Calculated properties

r²SCAN+rVV10 predicts that the reaction GeH3Cl(g) → GeH3* + Cl* (dissociative adsorption) at the two atoms of one dimer (bare Si and bare Si) on otherwise H-covered Si(001)-2×1 (2.36 nm² cell) has a saddle-point distance R(Ge···Si) of the bond formed in the reaction of 3.22 Å, a saddle-point distance R(Cl···Si) of the bond formed in the reaction of 2.30 Å and a saddle-point distance R(Ge···Cl) of the bond broken in the reaction of 2.36 Å.